First-principles data

* a-SiO2 with an OH site density of 4.1 sites/nm², reaction O-[C3H9Si]* + HfCp2Cl2 → O-Hf(C5H5)2Cl* + [C3H9Si]Cl (HfCp2Cl2 = dichlorobis(cyclopentadienyl)hafnium) at a full inhibitor layer of (dimethylamino)trimethylsilane (bound by SiMe3(NMe2) + H* → SiC3H9* + C2H7N; 2.8 per nm²), less one molecule per cell,, 1.45 nm² supercell: HSE06-D3(BJ)//r²SCAN+rVV10 (remark: not checked against measurements; a higher saddle may lie on the way; one patch of a glass that a learned potential made; the slab has a lower form) transition-state energy (relative to the separated reactants) 2.38 eV, activation barrier (from the adsorbed state) 3.33 eV